At the LAK on r2SCAN geometries level, an O atom (bonded to 2 In and 2 Ga; 2.84 Å from the defect) at an O vacancy holding one H (charge -1; as H on metal; the missing O was bonded to 3 In; nearest metals In at 1.9 Å, In at 1.9 Å, In at 2.0 Å, Zn at 2.9 Å and Ga at 3.5 Å) in amorphous InGaZnO4 (cooled at 3 K/ps) (remark: such values missed their lab check; a learned potential made the glass; metals trap two of the electrons, and in HSE06 such forms are almost never as stable as charge +1; includes a lasting rearrangement of the glass) shows a ¹⁷O quadrupole coupling constant (C_Q) of -3.70 MHz. At the DFT-r2SCAN level, an O atom (neighbours Ga at 1.88 Å (which has 5 O), Ga at 2.10 Å (5 O), In at 2.27 Å (6 O), In at 2.36 Å (4 O); 1.99 Å from the defect) at an O vacancy holding one H (charge -1; as H on metal; the missing O was bonded to 1 In, 1 Ga and 2 Zn; nearest metals Ga at 1.5 Å, Zn at 1.9 Å, Zn at 2.6 Å, In at 2.7 Å and Ga at 3.6 Å) in amorphous In-Ga-Zn-O (In:Ga:Zn = 1:3:2) (remark: such values missed their lab check; a learned potential made the glass; it may ionize in a larger cell; metals trap two of the electrons, and in HSE06 such forms are almost never as stable as charge +1) shows a ¹⁷O quadrupole coupling constant (C_Q) of -3.28 MHz and an electric field gradient asymmetry parameter of 0.48. At the HSE06 on r2SCAN geometries level, an O atom (neighbours In at 2.03 Å (which has 4 O), In at 2.09 Å (5 O), In at 2.17 Å (5 O); 3.52 Å from the defect) at interstitial H (charge -1; as H on metal; nearest metals In at 1.8 Å, In at 2.0 Å, In at 3.1 Å, In at 3.4 Å and In at 3.4 Å) in In2O3 in the amorphous state (remark: such values missed their lab check; a learned potential made the glass; usually not the lowest form at this charge; includes a lasting rearrangement of the glass) shows a ¹⁷O quadrupole coupling constant (C_Q) of 5.14 MHz and an electric field gradient asymmetry parameter of 0.21. At the HSE06 on r2SCAN geometries level, an O atom (bonded to 3 In and 1 Zn at 1.95 to 2.23 Å) (the lower in coupling of 2 such) in amorphous In-Ga-Zn-O (In:Ga:Zn = 10:1:1) (quenched sample no. 2, free of defects) (remark: such values missed their lab check; a learned potential made the glass) shows a ¹⁷O quadrupole coupling constant (C_Q) of -2.29 MHz.